Simulation summary

We ran PBEsol ΔSCF on HSE06 geometries on an N atom (bonded to 1 Si at 1.77 Å and 3 Ga at 1.94 to 2.00 Å; bonded to the added Si; 1.5 Å into the GaN from the interface at the Ga face (0001) of GaN) at a Ga dangling bond (backed by three N) with Si in place of the Ga (charge +1; spin moment 1 μB; 0.8 Å into the GaN from the interface at the Ga face (0001) of GaN) in a stack of SiO₂ on the polar planes of GaN (remark: atoms' shifts narrowly missed their lab check; one small model of the interface; the mean of any spin-split line) and found that its N 1s core-level shift relative to the same atom in the defect-free structure is 0.98 eV.

When the Sn_C defect in CTa in Fm3̄m (element-rich limits at μi = μi(pure element) or where a vacancy formation energy reaches zero, other compounds neglected) is calculated with optB86b-vdW on r2SCAN geometries (remark: not checked against measurements), the solution energy of Sn under Ta-rich conditions, relative to bulk Sn is 7.81 eV and the solution energy of Sn under C-rich conditions, relative to bulk Sn is 8.40 eV.